## Ba2TaN3 (C2/c), (001) surface, ending in N over Ba, from the bulk band edges
r2SCAN results
EA: 1.58 eV

## monoclinic Hf2BaO5(0 1 0) (C2/m, no. 12), terminated by Hf2BaO5 over Hf2BaO5, from the bulk band edges
r2SCAN results
EA: 1.06 eV

## rock-salt CaS(2 1 0), terminated by CaS over CaS, from the bulk band edges
HSE06 results
EA: 2.05 eV

## orthorhombic ZnCu2SiTe2Se2(1 1 1) (Fmm2, no. 42), terminated by half a plane of Zn over Se, from the bulk band edges
HSE06 results
EA: 4.56 eV

## rhombohedral ordered Sn0.75Ge0.25Te(11-20) (R3m, no. 160), terminated by half a plane of Sn2Te2 over SnGeTe2, from the bulk band edges
r2SCAN+rVV10 results
EA: 3.92 eV

## Cs2NaC6N9 (P63/m), (11-20) surface, ending in N over half a plane of C4N4, half a plane of C4N4, N and N, from the bulk band edges
r2SCAN results
EA: 1.86 eV

## orthorhombic Zn2CdMg2Se5(1 5 2) (Imm2, no. 44), terminated by Zn2CdMg2Se5 over Zn2CdMg2Se5, from the bulk band edges
HSE06 results
EA: 3.85 eV

## wurtzite ZnTe(11-20), terminated by ZnTe over ZnTe, from the bulk band edges
r2SCAN+rVV10 results
EA: 3.39 eV
experiment: ZnTe (cubic, F-43m): electron affinity 3.5 eV